{"compound": "cubic sodium iodide", "space_group": "Fm-3m", "measured": "refractive index = 1.7745 (at 589 nm, 298 K)", "method": "DFT-LDA", "remark": "of the electrons alone, at long wavelengths", "n": 1.90, "optical anisotropy Δn": 0.000}
{"compound": "fersmite (calcium metaniobate)", "measured": "refractive index = 2.08 (fersmite, at 589 nm, middle principal value, natural mineral, about 6 wt% rare-earth oxides and 2 wt% TiO2)", "method": "PBE+D3", "remark": "of the electrons alone, at long wavelengths", "n": 2.17, "optical anisotropy Δn": 0.138}
{"compound": "monoclinic BaTe4O9", "space_group": "C2/c", "system": "crystal structure from r2SCAN with D4 dispersion", "method": "r2SCAN meta-GGA", "remark": "of the electrons alone, at long wavelengths", "n": 2.04, "optical anisotropy Δn": 0.179}
{"compound": "rutile TiO2", "space_group": "P42/mnm", "measured": "refractive index = 2.903 (rutile, at 589 nm, higher of two principal indices), size of the birefringence = 0.287 (rutile, at 589 nm)", "method": "revPBE+D3", "remark": "of the electrons alone, at long wavelengths", "n": 2.79, "optical anisotropy Δn": 0.241}